Calculated properties

cubic indium (0 0 1) surface (space group Im-3m, No. 229), t_film = 5.6 Å by DFT (r2SCAN) (remark: doubtful) => work function 4.19 eV; vs expt.: In (tetragonal, I4/mmm): work function = 4.12 eV
GaLi2PTe, (110) film, ca. 10 Å thick, in the ordered crystal's own setting by revPBE => work function 4.40 eV
tetragonal Cu3Ba2LuO6 (1 0 1) surface (space group P4/mmm, No. 123), t_film = 3.6 Å by r2SCAN+D4 => work function 3.86 eV
Ti2SiGe, (010) film, ~7 Å thick, indexed on the ordered crystal's axes, outermost Ge replaced by Pt by DFT (r2SCAN) => work function 4.05 eV
CaNiPI (space group R3m), sheet, 2 layers by DFT (LDA) (remark: doubtful) => work function 5.60 eV
NbAs2 (space group C2/m), (100) surface, 16.4 Å film by rSCAN => work function 4.93 eV
Cu4Pt, (001) film, slab thickness ca. 13 Å, Miller indices {110} in the underlying cubic lattice, Ag substitution at the outermost Cu positions by WC => work function 4.08 eV
In2SbBi, sheet by DFT (r2SCAN) => work function 4.82 eV
W2Ta, (001) film, slab thickness ca. 14 Å, Miller indices {110} in the underlying cubic lattice, Nb substitution at the outermost W positions by DFT-PBEsol => work function 4.74 eV
trigonal SnMoSi (0001) surface (space group P3_212, No. 153), t_film = 7.0 Å by DFT (r2SCAN) => work function 4.29 eV
monoclinic SnZrTe4 (space group P2/m, No. 10), sheet, 1-layer by PBE+D3(BJ) => work function 5.14 eV
orthorhombic MoHfSi (0 0 1) surface (space group Pnma, No. 62), t_film = 8.1 Å by DFT-PBE => work function 4.28 eV